We ran r2SCAN+rVV10 on the reaction Se-Se + HBr → Se-Br + H-Se of one molecule with one Se-Se bond in a-GeSe2 (at one 2.41 Å bond picked for a low transition state, with the attacked Se bonded to 1 Ge and 1 Se, and the leaving Se to 1 Ge and 1 Se at an angle of 86° to the bond, at the transition state) (remark: a learned potential made the glass) and found that its attacked-Se Bader charge is -0.14 e, its QTAIM charge of the leaving Se atom is -0.23 e, its Bader charge of the molecule-derived Br is -0.45 e and its net Bader charge on the transferring H is 0.00 e.